Formula & Symmetry & System & Functional & Remark & Surface energy γ [J m⁻²] \\
\hline
rhombohedral NiPt3(11-20) slab & R-3m & film thickness 8.2 Å & SevenNet-l3i5 (machine-learned potential) & - & 1.66 \\
monoclinic yttrium pentaphosphide(001) slab & P21/m & film thickness 15.5 Å & GAM & - & 1.49 \\
trigonal CdHgSSe(11-20) slab & P3m1 & film thickness 4.2 Å & r2SCAN & - & 0.23 \\
orthorhombic diyttrium triselenide(001) slab & Fddd & film thickness 12.1 Å & PBEsol & - & 0.52 \\
orthorhombic Ag6Au5Sn(001) slab & Immm & film thickness 12.3 Å & HSE06 & doubtful: it includes the strain energy of another functional's geometry & 0.93 \\
orthorhombic Hf2O8TiW(001) slab & Immm & film thickness 10.1 Å & PBEsol & doubtful & 0.84 \\
orthorhombic CdMg2S2Se(100) slab & Cmc21 & film thickness 18.5 Å & LDA & doubtful: it includes the strain energy of another functional's geometry & 0.66 \\
LuCuO3 & Pnma & (100) surface, 12.2 Å film & HSE06 & - & 1.03 \\